DFT results

## wurtzite GaN with Ge on 6.25% of the cation sites and compensating vacancies on 2.08% of the cation sites, stress-free, one quasi-random Ga44Ge3N48 cell, uniform polarization reversal through the layered hexagonal structure
LDA results
remark: not checked against measurements
switching barrier E<sub>b</sub>: 446.0 meV per formula unit
relative energy of the reversed state (initial state = 0, dopants not redistributed): -0.1 meV per formula unit
spontaneous polarisation along c, taken as half the switched charge: 137.1 μC/cm2